Relaxed structures from a DFT study of these cases:
- bulk polar (Pca21) HfO2; stress-free
- bulk hcp Ru; stress-free
- a shorted capacitor of polar (Pca21) HfO2 (111) between Ru(0001) electrodes; 6 cation planes thick, hcp Ru strained to fit the film, abrupt single-domain model

They can include metastable forms, forms that only their symmetry keeps from distorting, and reference structures, such as a clean host or a free molecule. Many lattices were held, and may come from another functional. Learned potentials proposed many of the starting structures, and made any amorphous part.

A periodic stack of film and electrode (2 H, 24 Hf, 50 O and 42 Ru atoms), relaxed in r2SCAN+rVV10 with its third lattice vector free:
118
Lattice="-3.4706 6.1986 0 -7.2375 0 0 -2.4673 -0.3387 31.1188" pbc="T T T"
Hf -8.915 3.21 0.142
O -3.509 1.979 0.469
O -6.907 2.918 0.943
O -9.011 5.371 0.917
O -0.663 0.417 1.691
O -4.575 3.749 1.879
O -3.335 -0.012 2.039
O -9.092 3.2 2.249
Hf -3.558 2.035 2.726
O -5.472 1.161 2.756
Hf -7.273 2.091 2.859
Hf -8.639 5.256 2.964
Hf -5.15 5.322 3.056
O -6.917 4.086 3.465
O -1.772 1.209 3.785
O -3.212 5.073 3.85
O -4.114 2.547 4.601
O -8.039 5.826 4.9
O -6.827 2.1 5.017
O -5.33 5.311 5.188
O -8.95 3.279 5.642
Hf -7.006 4.124 5.693
Hf -3.514 4.202 5.797
Hf -1.408 1.168 5.877
Hf -5.152 1.244 5.985
O -6.924 -0.005 6.396
O -5.225 3.319 6.724
O -3.21 1.004 6.788
O -7.583 4.641 7.559
O -8.041 1.745 7.821
O -3.057 4.205 7.948
O -5.334 1.223 8.116
Hf -7.013 0.037 8.623
O -5.184 5.387 8.568
Hf -3.519 0.109 8.727
Hf -4.875 3.276 8.815
Hf -8.623 3.351 8.931
O -3.155 2.103 9.334
O -6.677 3.128 9.735
O -8.707 5.428 9.663
O -7.603 0.566 10.486
O -4.267 3.863 10.749
O -3.052 0.094 10.87
O -8.799 3.332 11.067
O -5.181 1.3 11.439
Hf -3.251 2.133 11.545
Hf -6.972 2.22 11.659
Hf -8.341 5.39 11.757
Hf -4.86 5.454 11.86
O -6.614 4.213 12.322
O -8.705 1.333 12.602
O -10.156 5.274 12.664
O -3.858 2.695 13.372
O -4.202 -0.129 13.622
O -6.493 2.169 13.779
O -5.039 5.462 14.029
O -8.614 3.486 14.331
Hf -10.491 4.286 14.543
Hf -6.728 4.265 14.517
Hf -8.273 1.309 14.617
Hf -4.832 1.328 14.87
O -6.64 0.14 15.283
O -4.977 3.382 15.504
O -2.798 1.54 15.576
H -7.241 2.516 16.121
O -7.562 5.303 16.176
O -10.238 4.219 16.643
H -5.109 6.006 16.845
Ru -4.332 3.101 17.631
Ru -10.735 5.965 17.584
Ru -4.715 0.589 17.745
Ru -9.435 1.474 17.669
Ru -6.799 2.309 17.74
Ru -8.631 4.101 17.76
Ru -6.264 4.985 17.791
Ru -8.845 -0.035 19.725
Ru -10.334 4.375 19.73
Ru -6.258 0.824 19.775
Ru -3.682 1.727 19.756
Ru -8.315 2.587 19.77
Ru -5.675 3.474 19.774
Ru -7.703 5.263 19.864
Ru -4.715 0.563 21.908
Ru -9.344 1.426 21.891
Ru -6.752 2.317 21.867
Ru -4.128 3.21 21.86
Ru -8.786 4.08 21.879
Ru -6.144 4.983 21.891
Ru -10.807 5.857 21.871
Ru -8.879 -0.074 24.015
Ru -6.257 0.825 24
Ru -3.676 1.718 24.021
Ru -8.295 2.597 24
Ru -5.68 3.485 24.02
Ru -10.323 4.352 24.034
Ru -7.699 5.252 24.041
Ru -9.357 1.426 26.111
Ru -6.745 2.309 26.108
Ru -8.746 4.071 26.136
Ru -10.779 5.857 26.101
Ru -4.727 0.527 26.161
Ru -4.161 3.178 26.159
Ru -6.164 4.969 26.189
Ru -6.254 0.799 28.133
Ru -8.265 2.593 28.109
Ru -10.294 4.337 28.121
Ru -8.777 0.02 28.155
Ru -3.653 1.649 28.175
Ru -5.732 3.472 28.227
Ru -7.778 5.218 28.261
O -10.283 4.11 30.089
O -3.553 1.271 30.221
O -8.075 0.737 30.294
O -5.77 3.82 30.347
O -7.939 4.964 30.681
Hf -7.636 2.834 31.011
Hf -6 5.824 30.96
Hf -9.801 5.838 31.057

A periodic stack of film and electrode (2 H, 24 Hf, 50 O and 42 Ru atoms), relaxed in r2SCAN+rVV10 with its third lattice vector free:
118
Lattice="-3.4706 6.1986 0 -7.2375 0 0 2.1853 -2.0301 31.3682" pbc="T T T"
Hf -8.903 3.285 0.108
O -3.338 1.97 0.527
O -8.906 5.288 0.848
O -6.978 3.052 0.882
O -0.576 0.408 1.683
O -4.592 3.677 1.968
O -3.328 0.008 2.099
O -1.841 3.23 2.255
O -5.456 1.164 2.742
Hf -3.498 2.018 2.734
Hf -7.234 2.127 2.822
Hf -8.605 5.267 2.946
Hf -5.124 5.33 3.031
O -6.899 4.096 3.472
O -1.691 1.227 3.772
O -3.182 5.073 3.85
O -4.054 2.519 4.631
O -8.03 5.817 4.908
O -6.785 2.113 5.015
O -5.305 5.321 5.165
O -1.677 3.279 5.667
Hf -6.972 4.13 5.681
Hf -3.477 4.209 5.772
Hf -1.371 1.174 5.861
Hf -5.114 1.25 5.975
O -6.903 0.004 6.403
O -5.187 3.339 6.722
O -3.17 0.989 6.794
O -7.539 4.638 7.57
O -0.777 1.745 7.833
O -3.018 4.216 7.951
O -5.3 1.231 8.112
Hf 0.259 0.043 8.614
O -5.149 5.396 8.579
Hf -3.482 0.116 8.718
Hf -4.842 3.291 8.8
Hf -8.583 3.361 8.912
O -3.129 2.111 9.339
O -6.637 3.11 9.743
O -8.668 5.445 9.672
O -0.325 0.56 10.503
O -4.222 3.889 10.732
O -3.017 0.098 10.888
O -1.52 3.348 11.063
O -5.148 1.291 11.523
Hf -3.208 2.152 11.522
Hf -6.958 2.212 11.648
Hf -8.295 5.384 11.751
Hf -1.335 -0.743 11.877
O -6.557 4.206 12.317
O -1.463 1.356 12.616
O -2.862 5.29 12.703
O -3.87 2.803 13.301
O -4.149 -0.209 13.683
O -6.541 2.191 13.798
O -1.508 -0.703 14.073
O -8.579 3.499 14.408
Hf -6.677 4.251 14.499
Hf -3.205 4.288 14.597
Hf -1.033 1.305 14.678
Hf -4.837 1.367 14.714
O -6.493 0.123 15.262
O -2.916 1.597 15.375
O -4.966 3.39 15.423
Ru -5.871 0.375 17.343
Ru -3.092 1.332 17.406
Ru -5.202 3.164 17.448
Ru -7.241 4.865 17.435
Ru -1.142 -0.443 17.485
Ru -7.799 2.263 17.462
Ru -2.539 4.002 17.505
Ru -4.721 1.609 19.439
Ru -5.284 -1.031 19.507
Ru -2.694 -0.162 19.491
Ru -0.075 0.747 19.486
Ru -2.095 2.495 19.516
Ru -6.75 3.408 19.508
Ru -4.116 4.272 19.508
Ru -3.744 -1.326 21.612
Ru -1.148 -0.442 21.595
Ru -5.763 0.46 21.59
Ru -3.18 1.329 21.574
Ru -0.553 2.224 21.613
Ru -5.195 3.089 21.59
Ru -2.579 3.982 21.619
Ru -5.287 -1.041 23.74
Ru -2.703 -0.155 23.742
Ru -0.065 0.728 23.718
Ru -4.712 1.607 23.744
Ru -2.11 2.49 23.745
Ru -4.143 4.265 23.723
Ru -6.74 3.389 23.758
Ru -1.167 -0.441 25.81
Ru -2.567 3.966 25.845
Ru -3.749 -1.331 25.918
Ru -5.743 0.457 25.854
Ru -3.199 1.314 25.864
Ru -0.57 2.211 25.864
Ru -5.208 3.05 25.855
Ru -0.069 0.692 27.813
Ru -4.168 4.314 27.771
Ru -5.345 -1.074 27.918
Ru -2.09 2.527 27.902
Ru -6.732 3.314 27.943
Ru -2.63 -0.223 27.957
Ru -4.819 1.658 28.036
H -8.273 3.728 28.933
O -3.191 1.315 29.174
O -1.227 -0.96 29.468
H 0.24 -0.742 29.943
O -5.794 2.506 29.882
O 1.136 -0.442 30.278
O -1.15 2.135 30.704
O -3.454 -0.835 30.879
O -3.32 3.277 31.15
Hf -1.657 -2.017 31.244
Hf -1.293 4.102 31.209
Hf -2.923 1.143 31.342
